BaGa2Si2O8 (space group #15), K_Ba center by HSE06 (remark: further charges may be stable) -> (-/0) defect level above the top of the valence band 0.66 eV, (-/0) defect level below the bottom of the conduction band 5.33 eV
baddeleyite-type HfO2, N_O center by PBE0 -> (2+/4+) defect level above the top of the valence band 1.64 eV, (-/2+) defect level above the top of the valence band 2.10 eV
AgIn3P2Se2 (space group #115), Vac_P center by r2SCAN+rVV10 with HSE06 band edges (remark: further charges may be stable) -> (-/+) defect level above the top of the valence band 0.65 eV, (-/+) defect level below the bottom of the conduction band 0.29 eV
orthorhombic MgGeN2 (space group Pna21), Li on Mg's site by DD-RSH-CAM (remark: further charges may be stable) -> (-/0) defect level above the top of the valence band 1.50 eV, (-/0) defect level below the bottom of the conduction band 3.35 eV
bromellite (BeO), N_O center by HSE06 -> (-/0) defect level above the top of the valence band 2.71 eV, (-/0) defect level below the bottom of the conduction band 6.87 eV
Na2Sb4O7 (space group #15), N_O center, 8f site at (0.21, 0.32, 0.04) by r2SCAN with HSE06 band edges (remark: further charges may be stable) -> (+/2+) defect level above the top of the valence band 0.67 eV, (+/2+) defect level below the bottom of the conduction band 3.37 eV, (-/0) defect level above the top of the valence band 1.42 eV, (-/0) defect level below the bottom of the conduction band 2.62 eV
magnesium aluminum titanium oxide MgAl2TiO6 (space group #146), Vac_Al center, 3a site at (0, 0, 0.71) by HSE06 (remark: further charges may be stable) -> (-/0) defect level above the top of the valence band 1.20 eV, (-/0) defect level below the bottom of the conduction band 4.04 eV, (3-/-) defect level above the top of the valence band 1.78 eV, (3-/-) defect level below the bottom of the conduction band 3.46 eV
BaPdTeO6 (space group P312), Pd vacancy by r2SCAN with HSE06 band edges (remark: further charges may be stable) -> (4-/3-) defect level above the top of the valence band 2.85 eV, (4-/3-) defect level below the bottom of the conduction band 0.46 eV
BS2 (space group P21/c), Se on S's site, site 4e at 0.39 0.74 0.78 by r2SCAN+rVV10 with HSE06 band edges -> (-/0) defect level above the top of the valence band 3.14 eV, (-/0) defect level below the bottom of the conduction band 0.13 eV
monoclinic SiAs, Se_As center, Wyckoff position 4i (0.04, 0, 0.32) by HSE06 -> (-/+) defect level above the top of the valence band 1.21 eV, (-/+) defect level below the bottom of the conduction band 0.31 eV
inverse spinel MgGa2O4 (space group #91), Vac_O center, Wyckoff 8d, x = 0.01, y = 0.26, z = 0.75 by HSE06 (remark: further charges may be stable) -> (0/2+) defect level above the top of the valence band 2.95 eV, (0/2+) defect level below the bottom of the conduction band 1.81 eV
Cu2HgSiSe4 (space group #31), Vac_Hg center by r2SCAN with HSE06 band edges (remark: further charges may be stable) -> (-/0) defect level above the top of the valence band 0.04 eV, (-/0) defect level below the bottom of the conduction band 1.01 eV, (2-/-) defect level above the top of the valence band 0.15 eV, (2-/-) defect level below the bottom of the conduction band 0.90 eV
SbPS4 (space group #2), Vac_S center, Wyckoff position 2i (0.2, 0.87, 0.75) by r2SCAN+rVV10 with HSE06 band edges (remark: further charges may be stable) -> (0/2+) defect level above the top of the valence band 0.63 eV, (0/2+) defect level below the bottom of the conduction band 2.12 eV, (-/0) defect level above the top of the valence band 2.08 eV, (-/0) defect level below the bottom of the conduction band 0.66 eV, (2-/-) defect level above the top of the valence band 2.49 eV, (2-/-) defect level below the bottom of the conduction band 0.26 eV
PrOBr (space group P4/nmm), interstitial H by DD-RSH-CAM (remark: 4f levels left out) -> (-/+) defect level above the top of the valence band 4.23 eV, (-/+) defect level below the bottom of the conduction band 2.19 eV
mercury beryllium selenide HgBeSe2 (space group #122), Se_Hg center by r2SCAN with HSE06 band edges (remark: further charges may be stable) -> (+/2+) defect level above the top of the valence band 0.11 eV, (+/2+) defect level below the bottom of the conduction band 1.75 eV, (0/+) defect level above the top of the valence band 0.47 eV, (0/+) defect level below the bottom of the conduction band 1.39 eV, (2-/0) defect level above the top of the valence band 1.55 eV, (2-/0) defect level below the bottom of the conduction band 0.30 eV
BaHfSi3O9 (space group #188), Si_Hf center by r2SCAN with HSE06 band edges -> (0/+) defect level above the top of the valence band 1.13 eV, (0/+) defect level below the bottom of the conduction band 5.35 eV